DFT results

interstitial F in amorphous Ga-Zn oxide (Ga:Zn = 5:1), at a site where it rests at charge -1 as a fluoride ion, with F bonded to Ga at 1.93 Å, Ga at 2.18 Å, Fermi level at the conduction band minimum, against ½F2 by DD-PBE0 (remark: a learned potential made the glass; not checked against measurements; one site in one model) -> defect formation energy, q = -1 -4.09 eV
pyrite-type palladium diantimonide, r2SCAN structure by r2SCAN + spin-orbit coupling -> product of bulk resistivity and electron mean free path, ρ₀λ, for constant mean free path 33.3 ×10⁻¹⁶ Ω m²
Y substitutional at the W site of freestanding single-layer 2H-WS2 by HSE06 (remark: such values missed their lab check) -> E(+1/0) - E_VBM -0.04 eV, E_CBM - E(+1/0) 2.40 eV, ε(+1/0) vs. vacuum -6.16 eV, E(0/-1) - E_VBM 0.98 eV, E_CBM - E(0/-1) 1.38 eV, ε(0/-1) vs. vacuum -5.13 eV
aqueous conversion of [Ge(C2H3O2)(C2H4O2)(OH)3] (trigonal bipyramidal, singlet, ligand bound by 2 carboxyl O, protonated at carboxyl O) to [Ge(C2H3O2)2(OH)2] (octahedral, singlet, ligand bound by 4 carboxyl O), balanced by liquid water; ligand, in any protonation state: acetate by PBE0-D3(BJ)/SMD//B3LYP-D4 with no outer waters (remark: not checked against measurements) -> ΔG° at 25 °C 12.9 kJ/mol
one Mo atom on free-standing monolayer 1H-MoTe2 with one Mo vacancy by rev-vdW-DF2 on r2SCAN+rVV10 geometries (remark: not checked against measurements; a trap on the path costs more to leave; leaving the opening costs more) -> activation energy for penetration of the sheet from the site where it lands 0.36 eV
a regular Si-Si bond near the interface of Si4O5N2 on Si(001), 1.0 Å into the Si from interface 1, total charge 0, reaction: among the atoms of Si-Si + HCl, a step that breaks Si-Si and Cl-H and forms Si-H, Si-Cl and Si-H by RPBE + transition-state theory with a kT/h prefactor (remark: one path at one site in one model; a more direct path may be much lower; not checked against measurements) -> log10 of the forward rate constant (s⁻¹) from the ZPE-corrected barrier at 125 °C -3.4, log10 of the forward rate constant (s⁻¹) from the ZPE-corrected barrier at 400 °C 3.5, decadic logarithm of the ZPVE-corrected rate constant of the reverse reaction in s⁻¹ at 125 °C 4.1, decadic logarithm of the ZPVE-corrected rate constant of the reverse reaction in s⁻¹ at 400 °C 8.0
WOCl4 on β-Si3N4(0001) with surface coverages of 6.0 NH2/nm² and 6.0 NH/nm², coverage 0.67 per nm², intact by HSE06-D3//r2SCAN+rVV10 (remark: not checked against measurements; the gap nearly closes, so it's sensitive to the cell and method) -> adsorption energy (negative if bound) -1.47 eV
monoclinic HfO2 (P21/c), Ag on Hf's site, charge -1, atom: O with 3 Hf at 2.04 to 2.16 Å, 3.0 Å from the defect by PBEsol ΔSCF on r2SCAN geometries (remark: such values missed their lab check) -> O 1s core-level shift relative to the same site in the perfect crystal -0.98 eV, O 1s BE shift referenced to the mean over O sites in the pristine host -0.74 eV
wurtzite-phase GaN (0001) layer between two grounded Ti (0001) contacts, 8 cation planes thick, hcp Ti strained to fit the film, single domain by RPBE on r2SCAN+rVV10 geometries (remark: not checked against measurements; an electrode reconstructed; an interface reacted; carriers spilled into the film in r2SCAN+rVV10, so barriers and fields reflect a pinned band edge, not the interface) -> through-thickness electric field in the film (positive along P, negative against it) 6.6 MV/cm
the gas-phase reaction TaH(NMe2)4 → Ta(NMe2)3 + HNMe2 by transition-state theory on CCSD(T)//PBE0-D3(BJ) (remark: not checked against measurements; the saddle lies below the separated products) -> log10 of the high-pressure-limit rate constant in s⁻¹ at 200 °C -9.1, log10 of the high-pressure-limit rate constant in s⁻¹ at 300 °C -5.2, log10 of the high-pressure-limit rate constant in s⁻¹ at 400 °C -2.5
gaseous Ti(OMe)4(OH2), name: aquatetramethoxotitanium by ωB97M-V without VV10//ωB97X-D3(BJ) (remark: not checked against measurements) -> electronic contribution to the mean static polarizability 17.6 Å^3
gas-phase dissociative ionization e⁻ + BH(NMe3) → BH + NMe3⁺ + 2 e⁻ by B2GP-PLYP-D3(BJ)//ωB97X-D3(BJ) (remark: not checked against measurements; a ground state's spin is unsure) -> reaction threshold energy from thermochemistry at 0 K 8.77 eV
wurtzite gallium nitride (P63mc), lithium dopant on a gallium site (LiGa), charge +1, spin 3/2, about Cs symmetry, nucleus: N with 3 Ga at 1.91 to 1.92 Å and 1 Li at 1.95 Å, 3.35 Å from the atom with the most spin by DD-PBE0 on HSE06 geometries (remark: a lower, rearranged state exists; the ground state is unsure) -> a_iso(¹⁴N) 3.35 MHz, b(¹⁴N) in A∥ = a + 2b 2.70 MHz, ¹⁴N quadrupole coupling constant e²qQ/h -0.48 MHz, integrated spin magnetization in the atom's Voronoi volume 0.194 electrons
gaseous P(vinyl)3, name: trivinylphosphine by PBE0-D3(BJ)//ωB97X-D3(BJ) (remark: not checked against measurements) -> vertical ionisation energy (VIE) 8.06 eV, IE_ad 7.36 eV
bare Ir(111), etch step XeF2(g) → F (on 1 Ir) + XeF (on 1 Ir) (XeF2 breaking its Xe-F bond), 1.02 nm² cell by r2SCAN+rVV10 (remark: not checked against measurements; no saddle was found) -> transition-state energy relative to the initial state of the path 0.00 eV
diamond cubic Si (Fd-3m), Fe on Si's site, charge -1, spin 5/2, about Td symmetry, nucleus: Si with 4 Si at 2.34 to 2.36 Å, 3.86 Å from the atom with the most spin, mean of 12 alike by DD-PBE0 on HSE06 geometries -> integrated spin magnetization in the atom's Voronoi volume 0.032 electrons
4H-silicon carbide (P63mc), hydrogen at an interstitial site next to a silicon vacancy (H_i–V_Si), 4H polytype, charge -2, spin 1/2, on the quasi-cubic site of Si, about C1 symmetry, nucleus: C with 3 Si at 1.78 to 1.79 Å, 3.39 Å from the atom with the most spin by r2SCAN on HSE06 geometries -> integrated spin magnetization in the atom's Voronoi volume 0.072 electrons
TiSi2 (Cmcm), neutral Si vacancy, the lowest of the inequivalent Si sites, removed Si referred to the pure element by PBEsol on rescaled r2SCAN geometries (remark: not checked against measurements) -> E_form 1.13 eV
theta-Al2O3 (C2/m), vacancy of O, charge +1, spin 1/2, on the O site with 3 Al at a mean 1.83 Å, about Cs symmetry, nucleus: O with 3 Al at 1.74 to 1.89 Å, 1.74 Å from the atom with the most spin, mean of 2 alike by DD-PBE0 on HSE06 geometries (remark: this charge is never the stable one) -> ¹⁷O A_iso -29.1 MHz, ¹⁷O anisotropic hfi parameter (A∥ − a)/2 -6.06 MHz, e²qQ/h for ¹⁷O 4.02 MHz, integrated spin magnetization in the atom's Voronoi volume 0.038 electrons
gaseous RhF(NH2)⁺, triplet, cation of: amidofluororhodium by ωB97X-D3(BJ) (remark: a ground state's spin is unsure) -> Hirshfeld charge on Rh 0.94 e, Hirshfeld charge on F -0.21 e, q_Hirshfeld(NH2 ligand) 0.27 e, Hirshfeld spin population on the Rh atom 1.38, Hirshfeld spin population on the F atom 0.08, Hirshfeld spin population of the amido group 0.54
hydrogenated amorphous silicon-carbon alloy (a-SiC:H) with 42 at.% H (model composition Si40C44H60), reaction Si-Si + NH3 → Si-NH2 + H-Si of one molecule with one Si-Si bond, at one 2.33 Å bond picked as typical, with the attacked Si bonded to 1 H, 1 C and 2 Si, and the leaving Si to 3 C and 1 Si at angles of 99°, 103° and 114° to the bond by transition-state theory on r2SCAN+rVV10 (remark: not checked against measurements; the glass is a bond-switching model; other bonds change too; no tunnelling or back reaction) -> log10 of the pre-exponential factor in s⁻¹ at 25 °C, including the zero-point contribution 13.5, log10 rate coefficient (s⁻¹, molecule already at the bond, 400 °C) -0.5, log10 per-bond rate (s⁻¹, equilibrated with 1 bar of gas, 400 °C) -15.4, log10 of the pre-exponential factor in s⁻¹ at 400 °C, including the zero-point contribution 12.2, log10 rate coefficient (s⁻¹, molecule already at the bond, 900 °C) 4.5, log10 per-bond rate (s⁻¹, equilibrated with 1 bar of gas, 900 °C) -6.5
hydrogenated amorphous silicon carbonitride (SiCN:H) with 39% H (modelled as Si36N22C28H54), reaction Si-CH3 + NH3 → Si-NH2 + CH4 of one molecule with one Si-CH3 bond, at one 1.87 Å bond picked as typical, with the attacked Si bonded to 1 N and 3 C, and the leaving C to 3 H and 1 Si at angles of 105°, 113° and 116° to the bond, with the molecule beside it, before it reacts by r2SCAN+rVV10 (remark: the glass is a bond-switching model) -> QTAIM charge of the attacked Si center 2.91 e, Bader charge q(C) of the leaving atom -0.64 e, Bader effective charge of the N atom originating from the molecule -1.48 e, Bader charge q(H) of the transferred atom 0.44 e
proton dissociation step [Ti(OH)(H2O)5]^2+ <=> [Ti(OH)2(H2O)4]^+ + H^+ in water by PBE0-D3(BJ)/SMD//B3LYP-D4 with no outer waters and a literature proton hydration energy (remark: the same calculation in ωB97M-V/SMD missed its lab check; the method's mean absolute error on like measurements is 4.1 log units) -> pK_a at 25 °C 4.7
NH4⁺-assisted Si–O cleavage by aqueous HF2⁻ in the Si(OH)3-OSi(OH)3 model of SiO2, 3 further explicit waters, etchant at 1 mol/L, its parts already together, associative path by B3LYP-D4/C-PCM (remark: this method missed its lab check) -> increase in Gibbs energy at 25 °C across the pair of points setting the barrier in ωB97M-V 56.9 kJ/mol